r²SCAN predicts that the 12 Ga atoms in amorphous In-Ga-Zn oxide (In:Ga:Zn = 3:1:2) (defect-free, quenched sample 2) (remark: not checked against measurements; a learned potential made the glass) has an initial-state ΔBE(Ga 1s), avg. of the 6 atoms bonded to 4 O vs. avg. of all Ga of 0.03 eV and an initial-state ΔBE(Ga 1s), avg. of the 5 atoms bonded to 5 O vs. avg. of all Ga of 0.01 eV.